Computed values

[r2SCAN] SrNiIn (Pnma, #62): plasma frequency = 3.38 eV, rms Fermi velocity = 4.11 ×10⁵ m/s, resistivity times mean free path = 18.8 ×10⁻¹⁶ Ω m², lowest plasma frequency = 2.56 eV, highest plasma frequency = 4.33 eV, resistivity times mean free path along best axis = 11.6 ×10⁻¹⁶ Ω m²
[r2SCAN] Sc2Ni3Si4 (Cmce, #64): plasma frequency = 2.90 eV, rms Fermi velocity = 3.02 ×10⁵ m/s, resistivity times mean free path = 19.4 ×10⁻¹⁶ Ω m², lowest plasma frequency = 2.72 eV, highest plasma frequency = 3.18 eV, resistivity times mean free path along best axis = 17.4 ×10⁻¹⁶ Ω m²
[r2SCAN+rVV10] Ba4SbP (P4/mmm): plasma frequency = 2.23 eV, rms Fermi velocity = 4.06 ×10⁵ m/s, resistivity times mean free path = 41.0 ×10⁻¹⁶ Ω m², lowest plasma frequency = 2.18 eV, highest plasma frequency = 2.31 eV, resistivity times mean free path along best axis = 40.2 ×10⁻¹⁶ Ω m²
[r2SCAN] Ca2Pd3As2 (C2/m): plasma frequency = 3.38 eV, rms Fermi velocity = 4.36 ×10⁵ m/s, resistivity times mean free path = 19.9 ×10⁻¹⁶ Ω m², lowest plasma frequency = 2.11 eV, highest plasma frequency = 3.94 eV, resistivity times mean free path along best axis = 15.2 ×10⁻¹⁶ Ω m²
[r2SCAN] SrPdPtSn (R3m): plasma frequency = 5.83 eV, rms Fermi velocity = 8.46 ×10⁵ m/s, resistivity times mean free path = 13.0 ×10⁻¹⁶ Ω m², lowest plasma frequency = 2.62 eV, highest plasma frequency = 6.90 eV, resistivity times mean free path along best axis = 9.51 ×10⁻¹⁶ Ω m²
[r2SCAN] Li4Sc3PaS8 (R-3m, #166): plasma frequency = 1.65 eV, rms Fermi velocity = 2.25 ×10⁵ m/s, resistivity times mean free path = 44.3 ×10⁻¹⁶ Ω m², lowest plasma frequency = 1.60 eV, highest plasma frequency = 1.73 eV, resistivity times mean free path along best axis = 40.6 ×10⁻¹⁶ Ω m²
[r2SCAN] Sr2NiCu3Ge4 (P-4m2): plasma frequency = 5.17 eV, rms Fermi velocity = 6.56 ×10⁵ m/s, resistivity times mean free path = 12.9 ×10⁻¹⁶ Ω m², lowest plasma frequency = 2.71 eV, highest plasma frequency = 6.03 eV, resistivity times mean free path along best axis = 9.69 ×10⁻¹⁶ Ω m²
[r2SCAN] ZrPd6Au (P4/mmm, #123): plasma frequency = 4.33 eV, rms Fermi velocity = 4.48 ×10⁵ m/s, resistivity times mean free path = 13.9 ×10⁻¹⁶ Ω m², lowest plasma frequency = 3.90 eV, highest plasma frequency = 4.53 eV, resistivity times mean free path along best axis = 12.7 ×10⁻¹⁶ Ω m²
[r2SCAN] Ca6Si2Sb (Immm): plasma frequency = 0.90 eV, rms Fermi velocity = 1.77 ×10⁵ m/s, resistivity times mean free path = 115 ×10⁻¹⁶ Ω m², lowest plasma frequency = 0.86 eV, highest plasma frequency = 0.93 eV, resistivity times mean free path along best axis = 108 ×10⁻¹⁶ Ω m²
[r2SCAN] VCr2Co5 (I4/mmm, #139): plasma frequency = 2.70 eV, rms Fermi velocity = 2.40 ×10⁵ m/s, resistivity times mean free path = 17.5 ×10⁻¹⁶ Ω m², lowest plasma frequency = 1.10 eV, highest plasma frequency = 3.21 eV, resistivity times mean free path along best axis = 12.6 ×10⁻¹⁶ Ω m²
[r2SCAN] B33 ZrPd: plasma frequency = 3.50 eV, rms Fermi velocity = 4.29 ×10⁵ m/s, resistivity times mean free path = 18.2 ×10⁻¹⁶ Ω m², lowest plasma frequency = 3.25 eV, highest plasma frequency = 3.75 eV, resistivity times mean free path along best axis = 15.4 ×10⁻¹⁶ Ω m²
[r2SCAN] Ti5Ga11 (P4mm): plasma frequency = 3.41 eV, rms Fermi velocity = 4.75 ×10⁵ m/s, resistivity times mean free path = 20.8 ×10⁻¹⁶ Ω m², lowest plasma frequency = 1.80 eV, highest plasma frequency = 3.97 eV, resistivity times mean free path along best axis = 15.5 ×10⁻¹⁶ Ω m²
[r2SCAN] RuIr2Cu (P4/mmm, #123): plasma frequency = 7.04 eV, rms Fermi velocity = 5.54 ×10⁵ m/s, resistivity times mean free path = 5.92 ×10⁻¹⁶ Ω m², lowest plasma frequency = 5.90 eV, highest plasma frequency = 7.55 eV, resistivity times mean free path along best axis = 5.09 ×10⁻¹⁶ Ω m²
[r2SCAN] Ta2Pd (P4/nmm, #129): plasma frequency = 5.05 eV, rms Fermi velocity = 4.48 ×10⁵ m/s, resistivity times mean free path = 9.25 ×10⁻¹⁶ Ω m², lowest plasma frequency = 3.90 eV, highest plasma frequency = 5.53 eV, resistivity times mean free path along best axis = 7.81 ×10⁻¹⁶ Ω m²
[r2SCAN] Ti2V2Rh (I4/mmm, #139): plasma frequency = 3.27 eV, rms Fermi velocity = 2.69 ×10⁵ m/s, resistivity times mean free path = 13.6 ×10⁻¹⁶ Ω m², lowest plasma frequency = 2.06 eV, highest plasma frequency = 3.73 eV, resistivity times mean free path along best axis = 10.4 ×10⁻¹⁶ Ω m²
[r2SCAN] K3ScZr2S6 (C2/m, #12): plasma frequency = 2.89 eV, rms Fermi velocity = 4.24 ×10⁵ m/s, resistivity times mean free path = 25.4 ×10⁻¹⁶ Ω m², lowest plasma frequency = 1.03 eV, highest plasma frequency = 3.48 eV, resistivity times mean free path along best axis = 17.5 ×10⁻¹⁶ Ω m²